{"compound": "KNa₂P", "system": "film with its surfaces parallel to the (110) planes, film thickness ~8 Å, plane indexed on the ordered lattice", "method": "HSE12", "theoretical minimum direct band gap [eV]": 0.800}
{"compound": "orthorhombic Pb₃SeTe₂", "space_group": "Pmmn, No. 59", "method": "rSCAN", "theoretical minimum direct band gap [eV]": 0.834}
{"compound": "rhombohedral Ga₂NAs (112̄0)", "space_group": "R3m, No. 160", "system": "5.4 Å thin film", "method": "DFT (PBEsol)", "theoretical minimum direct band gap [eV]": 0.524}
{"compound": "tetragonal Cs₂AuH₅ (1 0 0)", "space_group": "I4mm, No. 107", "system": "15.5 Å thin film", "method": "HSE06 hybrid DFT", "theoretical minimum direct band gap [eV]": 2.300}